First-principles data

## antipolar orthorhombic (Pbca) Hf0.5Zr0.5O2 with Gd on 12.5% of the cation sites and compensating vacancies on 3.12% of the O sites, stress-free, one quasi-random Hf14Zr14Gd4O62 cell
HSE06 on r2SCAN+rVV10 geometries results
remark: not checked against measurements; 4f levels left out
calculated band gap (counting any defect levels): 5.28 eV

## boron-doped wurtzite Al0.75Sc0.25N (8.33% of cation sites), film orientation (0001), -3% biaxial strain, Al32Sc12B4N48 simulation cell, one quasi-random structure
HSE06 on r2SCAN+rVV10 geometries results
remark: this method missed its lab check
calculated band gap (counting any defect levels): 3.63 eV

## GaN (wurtzite), Sr content 4.17% and Si content 4.17% of cation sites, fully relaxed, single Ga44Sr2Si2N48 SQS
HSE06 results
remark: this method missed its lab check
calculated band gap (counting any defect levels): 2.93 eV

## P21/c ZrO2 with 6.25% of the cations replaced by Li, charge-balanced by O vacancies at 4.69% site concentration, fully relaxed, single Zr30Li2O61 SQS
r2SCAN+rVV10 results
remark: not checked against measurements
calculated band gap (counting any defect levels): 4.06 eV

## charge-compensated Sr-doped tetragonal Hf0.5Zr0.5O2 (P42/nmc) with Sr on 3.12% of cation sites and vacancies on 1.56% of O sites, in-plane lattice fixed to the polar phase's (111) plane at 0% biaxial strain, most stable orientation of this phase, one Zr16Hf15SrO63 special quasirandom structure
HSE06 on r2SCAN+rVV10 geometries results
remark: not checked against measurements
calculated band gap (counting any defect levels): 5.70 eV

## monoclinic (P21/c) Hf0.5Zr0.5O2 with W on 6.25% of the cation sites and compensating vacancies on 3.12% of the cation sites, stress-free, one quasi-random Zr15Hf14W2O64 cell
PBEsol results
remark: not checked against measurements
calculated band gap (counting any defect levels): 2.50 eV

## monoclinic HfO2 (P21/c), coherent with the (001) plane of the polar phase at +1% biaxial strain, in its own most stable orientation
HSE06 on r2SCAN+rVV10 geometries results
remark: not checked against measurements
calculated band gap: 5.77 eV

## polar Pca2₁ phase of HfO2 with 3.12 cat.% Ca and compensating vacancies on 1.56% of O sites, film orientation (001), +2% biaxial strain, Hf31CaO63 simulation cell, one quasi-random structure
PBEsol results
remark: not checked against measurements
calculated band gap (counting any defect levels): 3.62 eV